LuVO₄ (lutetium orthovanadate) (space group No. 15), Ga(V), 1 in every 4 substituted by SCAN -> net μ_spin per cell 2 μB, maximum local spin moment 0.631 μB
Al2SSe2 (space group I41md), Sb substituting for S, 1 in 6 by PBEsol+SOC -> net μ_spin per cell 0.996 μB, maximum local spin moment 0.296 μB, largest magnitude of the atomic orbital moment μ_L 0.022 μB
Be₈PO₇ (space group No. 8), dopants far apart by PBEsol+SOC (remark: doubtful: the run may have ended in a false, metastable or unconverged electronic or spin state) -> net μ_spin per cell 0.405 μB, maximum local spin moment 0.066 μB
Sc₂S₃ (scandium(III) sulfide) (space group No. 70), Sb(S) (site 2 of 2), 1 in every 24 substituted by r2SCAN+D3(BJ) -> net μ_spin per cell 1 μB, maximum local spin moment 0.365 μB
PdBaCl₄ (space group No. 60), Ag(Pd), 1 in every 4 substituted by TASK -> net μ_spin per cell 1.01 μB, maximum local spin moment 0.376 μB
scheelite-type strontium molybdate (space group No. 88), Co(Mo), 25% Co substitution by LDA -> net μ_spin per cell 1 μB, maximum local spin moment 0.503 μB
LaAcK₂S₄ (space group No. 10), Ba(La), 1 in every 4 substituted by r2SCAN (remark: doubtful: the moment doesn't fit the electron count, so bands are partly filled on this k-mesh) -> net μ_spin per cell 0.756 μB, maximum local spin moment 0.097 μB
CsBC₄N₄ (space group No. 15), V(C)⁰, 40 atoms/cell by optB88-vdW -> net μ_spin per cell 2 μB, maximum local spin moment 1.697 μB
CeAgAs2 (space group P4/nmm), neutral Ag-on-Ce antisite, 32-atom cell by BEEF-vdW -> net μ_spin per cell 1.018 μB, maximum local spin moment 0.337 μB
P₂S₇ (space group No. 2), Cl(S) (site 3 of 7), 1 in every 28 substituted by MGGAC -> net μ_spin per cell 1 μB, maximum local spin moment 0.426 μB
CuSiO3 (space group Pmma), Sn substituting for Si, 12.5% Sn by r2SCAN+rVV10 (remark: not the ground state) -> net μ_spin per cell 8 μB, maximum local spin moment 0.721 μB
Sn₂ZnMg₃O₈ (space group No. 44), V(Mg)⁰ (6-fold site), 28 atoms/cell by LDA -> net μ_spin per cell 2 μB, maximum local spin moment 0.380 μB
spinel nickel germanate, Zr(Ni), 1 in every 8 substituted by GAM -> net μ_spin per cell 12 μB, maximum local spin moment 1.484 μB
CuAgAsO₄ (space group No. 82), Pb(Ag), 1 in every 4 substituted by AM05 -> net μ_spin per cell 2.938 μB, maximum local spin moment 0.434 μB
MnLiKCl₆ (space group No. 149), Oᵢ⁰, 27 atoms/cell by PBEsol+U -> net μ_spin per cell 11 μB, maximum local spin moment 3.345 μB
MnGa2O4 (space group I-4), Pb substituting for Ga (site 2 of 2), 1 in 10 by LDA+U -> net μ_spin per cell 24 μB, maximum local spin moment 4.577 μB
In2Ga4PAs5 (space group Cm), neutral As vacancy (site 2 of 5), 36-atom cell by r2SCAN (remark: doubtful) -> net μ_spin per cell 0.111 μB, maximum local spin moment 0.014 μB
Pb₂Co₂₅ (space group No. 166), dopants far apart by TM (remark: doubtful) -> net μ_spin per cell 41.24 μB
NaAuI4O12 (space group P1), Ti substituting for I (site 2 of 4), 1 in 8 by r2SCAN -> net μ_spin per cell 1 μB, maximum local spin moment 0.270 μB
Ga₈Te₃Se₄S (space group No. 1), As(Te) (site 1 of 3), 1 in every 6 substituted by LDA (remark: doubtful) -> net μ_spin per cell 0.000 μB, maximum local spin moment 0.000 μB
IrRb₄O₄ (space group No. 12), Oᵢ⁰, 36 atoms/cell by SOGGA (remark: doubtful: the moment doesn't fit the electron count, so bands are partly filled on this k-mesh) -> net μ_spin per cell 11.87 μB, maximum local spin moment 1.565 μB
isokite (MgCaPO₄F), V(Ca)⁰, 32 atoms/cell by TM -> net μ_spin per cell 1.999 μB, maximum local spin moment 0.286 μB
CrLiRbO₄ (space group No. 173), Hg(Li), 1 in every 6 substituted by LDA+U -> net μ_spin per cell 1.001 μB, maximum local spin moment 0.278 μB
ZnKRbGe (space group No. 38), Kᵢ⁰, 32 atoms/cell by PBEsol (remark: doubtful) -> net μ_spin per cell 0.059 μB, maximum local spin moment 0.007 μB
IrRb₂CsO₄ (space group No. 119), N(O), 1 in every 16 substituted by PBEsol -> net μ_spin per cell 5 μB, maximum local spin moment 0.741 μB
CsAlF4 (space group P-62m), Zn substituting for Al, 1 in 6 by PBEsol -> net μ_spin per cell 1 μB, maximum local spin moment 0.241 μB
MgCaSbI, Bi(Ca) in a sheet, 1 in every 8 substituted by sX-LDA (remark: doubtful) -> net μ_spin per cell 0.500 μB, maximum local spin moment 0.174 μB
Al₃InAs₃Sb (space group No. 6), V(As)⁰ (next to 4 Al), 32 atoms/cell by WC (remark: doubtful: the moment doesn't fit the electron count, so bands are partly filled on this k-mesh) -> net μ_spin per cell 0.776 μB, maximum local spin moment 0.191 μB
CrNa₃Cl₆ (space group No. 163), Br(Cl), 1 in every 24 substituted by PBEsol -> net μ_spin per cell 12 μB, maximum local spin moment 2.752 μB
Cs₂PtF₆ (cesium hexafluoroplatinate(IV)) (space group No. 225), Cu(Pt), 1 in every 4 substituted by PBEsol (remark: doubtful: the moment doesn't fit the electron count, so bands are partly filled on this k-mesh) -> net μ_spin per cell 1.489 μB, maximum local spin moment 0.774 μB
Zn₇S₃Se₄ (space group No. 160), P(Se) (site 2 of 4), 1 in every 12 substituted by PBEsol (remark: doubtful: the moment doesn't fit the electron count, so bands are partly filled on this k-mesh) -> net μ_spin per cell 0.554 μB, maximum local spin moment 0.094 μB
chalcopyrite MgSiP2 (space group I-42d), Ru substituting for Mg, 1 in 10 by r2SCAN+rVV10 -> net μ_spin per cell 2 μB, maximum local spin moment 1.085 μB